compound  system  method  remark  initial-state In 1s binding energy relative to the average for indium in the defect-free film [eV]  ΔEB(In 1s, initial state) with respect to the same site in the defect-free cell [eV]
amorphous In-Ga oxide (In:Ga = 2:1)  In atom (with a share of the trapped electrons; neighbours O at 2.12, 2.25, 2.27 and 2.29 Å; nearest metal Ga at 2.75 Å; 1.97 Å from the defect) at an O vacancy holding one H (charge -1; as H on metal; the missing O was bonded to 2 In and 1 Ga; nearest metals Ga at 1.5 Å, In at 2.0 Å, In at 2.6 Å, In at 3.2 Å and Ga at 3.2 Å)  DFT (r2SCAN)  not checked against measurements; a learned potential made the glass; it may ionize in a larger cell; metals trap two of the electrons, and in HSE06 such forms are almost never as stable as charge +1; without the cell's charged background, about 0.2 eV higher per unit of positive charge; with the core hole its sign may differ  0.12  0.02
a-InZnO (In:Zn = 5:1)  In atom (bonded to 6 O; 3.94 Å from the defect) at an O vacancy holding one H (charge +1; as H on metal; the missing O was bonded to 1 In and 2 Zn; nearest metals Zn at 1.8 Å, Zn at 1.9 Å, In at 2.0 Å, In at 3.2 Å and In at 3.7 Å)  DFT (r2SCAN)  not checked against measurements; a learned potential made the glass; without the cell's charged background, about 0.2 eV higher per unit of positive charge; with the core hole its sign may differ  -0.22  -0.02
amorphous In-Ga oxide (In:Ga = 1:2)  In atom (bonded to 6 O; 3.93 Å from the defect) at an O vacancy (charge 0; the missing O was bonded to 3 Ga; nearest metals Ga at 1.5 Å, In at 2.2 Å, Ga at 2.8 Å, Ga at 2.9 Å and Ga at 3.4 Å)  DFT (r2SCAN)  not checked against measurements; a learned potential made the glass; with the core hole its sign may differ  -0.57  -0.24
amorphous InGaZnO_x (In/Ga/Zn molar ratio 2/1/3)  In atom (bonded to 6 O; 3.90 Å from the defect) at an O vacancy holding one H (charge -1; as H on metal; the missing O was bonded to 1 Ga and 3 Zn; nearest metals Ga at 1.8 Å, Zn at 1.9 Å, Zn at 2.5 Å, Zn at 2.9 Å and Zn at 3.3 Å)  DFT (r2SCAN)  not checked against measurements; a learned potential made the glass; it may ionize in a larger cell; metals trap two of the electrons, and in HSE06 such forms are almost never as stable as charge +1; without the cell's charged background, about 0.2 eV higher per unit of positive charge; with the core hole its sign may differ  -0.17  0.07
amorphous InGaZnO_x (In/Ga/Zn molar ratio 4/1/1)  In atom (with a share of the trapped electrons; neighbours O at 2.12, 2.20, 2.28 and 2.36 Å; nearest metal In at 3.16 Å; 1.87 Å from the defect) at an O vacancy holding one H (charge -1; as H on metal; the missing O was bonded to 4 In; nearest metals In at 1.9 Å, In at 1.9 Å, In at 2.2 Å, In at 2.7 Å and In at 3.9 Å)  DFT (r2SCAN)  not checked against measurements; a learned potential made the glass; it may ionize in a larger cell; metals trap two of the electrons, and in HSE06 such forms are almost never as stable as charge +1; without the cell's charged background, about 0.2 eV higher per unit of positive charge; with the core hole its sign may differ  0.15  -0.08
amorphous InGaZnO_x (In/Ga/Zn molar ratio 3/2/1)  In atom (bonded to 6 O; 2.66 Å from the defect) at interstitial H (charge -1; as H on metal; nearest metals In at 1.8 Å, In at 1.9 Å, In at 2.7 Å, In at 3.0 Å and Zn at 3.2 Å)  DFT (r2SCAN)  not checked against measurements; a learned potential made the glass; usually not the lowest form at this charge; without the cell's charged background, about 0.2 eV higher per unit of positive charge; with the core hole its sign may differ  0.04  0.09
a-InZnO (In:Zn = 1:1)  In atom (bonded to 6 O and 1 H; to 6 O without the defect; 2.04 Å from the defect) at interstitial H (charge -1; as H on metal; nearest metals Zn at 1.6 Å, In at 2.0 Å, In at 2.7 Å, Zn at 2.7 Å and Zn at 2.8 Å)  DFT (r2SCAN)  not checked against measurements; a learned potential made the glass; usually not the lowest form at this charge; includes a lasting rearrangement of the glass; without the cell's charged background, about 0.2 eV higher per unit of positive charge; with the core hole its sign may differ  0.15  0.58
amorphous In₂O₃  In atom (with a share of the trapped electrons; neighbours O at 2.15, 2.18, 2.19 and 2.32 Å; nearest metal In at 2.88 Å; 2.01 Å from the defect) at an O vacancy (charge 0; the missing O was bonded to 3 In; nearest metals In at 1.8 Å, In at 2.0 Å, In at 2.6 Å, In at 3.5 Å and In at 3.8 Å)  DFT (r2SCAN)  not checked against measurements; a learned potential made the glass; the structure isn't a minimum in HSE06; with the core hole its sign may differ  0.43  0.69
amorphous In-Ga-Zn oxide (In:Ga:Zn = 3:1:1)  In atom (bonded to 5 O; 2.39 Å from the defect) at interstitial H (charge +1; as a hydroxyl; nearest metals In at 2.4 Å, Zn at 2.6 Å, In at 2.6 Å, In at 2.9 Å and Ga at 3.0 Å)  DFT (r2SCAN)  not checked against measurements; a learned potential made the glass; without the cell's charged background, about 0.2 eV higher per unit of positive charge; with the core hole its sign may differ  0.46  0.01
a-InZnO (In:Zn = 2:1)  In atom (bonded to 6 O; 3.80 Å from the defect) at an O vacancy (charge +2; the missing O was bonded to 3 In; nearest metals In at 2.1 Å, In at 2.5 Å, In at 2.8 Å, Zn at 3.0 Å and Zn at 3.3 Å)  DFT (r2SCAN)  not checked against measurements; a learned potential made the glass; includes a lasting rearrangement of the glass; without the cell's charged background, about 0.2 eV higher per unit of positive charge; with the core hole its sign may differ  -0.26  0.11
amorphous InGaZnO₄  In atom (bonded to 6 O; 3.87 Å from the defect) at an O vacancy holding one H (charge -1; as H on metal; the missing O was bonded to 2 In and 1 Zn; nearest metals In at 1.8 Å, In at 1.9 Å, Zn at 2.2 Å, Ga at 2.8 Å and Ga at 3.0 Å)  DFT (r2SCAN)  not checked against measurements; a learned potential made the glass; the structure isn't a minimum in HSE06; it may ionize in a larger cell; metals trap two of the electrons, and in HSE06 such forms are almost never as stable as charge +1; without the cell's charged background, about 0.2 eV higher per unit of positive charge; with the core hole its sign may differ  -0.45  0.05
amorphous In-Zn oxide (In:Zn = 1:3)  In atom (bonded to 5 O; 2.87 Å from the defect) at interstitial H (charge -1; as a hydroxyl; nearest metals Zn at 2.5 Å, Zn at 2.6 Å, Zn at 2.7 Å, Zn at 2.7 Å and In at 2.9 Å)  DFT (r2SCAN)  not checked against measurements; a learned potential made the glass; it may ionize in a larger cell; metals trap two of the electrons, and in HSE06 such forms are almost never as stable as charge +1; includes a lasting rearrangement of the glass; without the cell's charged background, about 0.2 eV higher per unit of positive charge; with the core hole its sign may differ  0.07  0.00
amorphous In-Zn oxide (In:Zn = 1:2)  In atom (bonded to 5 O and 1 H; to 5 O without the defect; 2.17 Å from the defect) at interstitial H (charge -1; as H on metal; nearest metals Zn at 1.6 Å, Zn at 1.9 Å, In at 2.2 Å, Zn at 3.0 Å and In at 3.4 Å)  DFT (r2SCAN)  not checked against measurements; a learned potential made the glass; usually not the lowest form at this charge; without the cell's charged background, about 0.2 eV higher per unit of positive charge; with the core hole its sign may differ  0.00  0.04
amorphous InGaZnO_x (In/Ga/Zn molar ratio 1/3/6)  In atom (bonded to 5 O; 3.49 Å from the defect) at interstitial H (charge -1; as H on metal; nearest metals Zn at 1.7 Å, Zn at 1.7 Å, Ga at 2.9 Å, Zn at 3.1 Å and Ga at 3.4 Å)  DFT (r2SCAN)  not checked against measurements; a learned potential made the glass; usually not the lowest form at this charge; without the cell's charged background, about 0.2 eV higher per unit of positive charge; with the core hole its sign may differ  -0.56  -0.12
amorphous InGaZnO_x (In/Ga/Zn molar ratio 1/2/1)  In atom (bonded to 6 O; 3.90 Å from the defect) at an O vacancy (charge 0; the missing O was bonded to 1 In and 2 Ga; nearest metals Ga at 1.5 Å, Ga at 1.6 Å, In at 2.3 Å, Zn at 2.9 Å and Zn at 2.9 Å)  DFT (r2SCAN)  not checked against measurements; a learned potential made the glass; with the core hole its sign may differ  0.66  -0.04
amorphous InGaZnO_x (In/Ga/Zn molar ratio 5/1/6)  In atom (bonded to 6 O; 3.70 Å from the defect) at an O vacancy (charge 0; the missing O was bonded to 1 In, 1 Ga and 2 Zn; nearest metals Ga at 1.4 Å, Zn at 1.6 Å, Zn at 1.7 Å, In at 2.7 Å and Zn at 3.3 Å)  DFT (r2SCAN)  not checked against measurements; a learned potential made the glass; with the core hole its sign may differ  -0.05  0.03